Computed values

hybrid DFT (HSE06) run on CsCNSe (space group Pnma) finished: calculated band gap E_g = 4.81 eV
r²SCAN0 run on ordered Sc2Te2.25Se0.75 (space group Pm) finished: calculated band gap E_g = 1.45 eV
hybrid DFT (HSE06) run on Ti6Ni2N (space group C2/m), (100) surface, 10.1 Å film finished: calculated band gap E_g = 0.00 eV
hybrid DFT (HSE06) run on Sc5Pd4Al, (101) film, about 10 Å thick ({510} on the underlying cubic axes), with Rh for the outermost Pd finished: calculated band gap E_g = 0.00 eV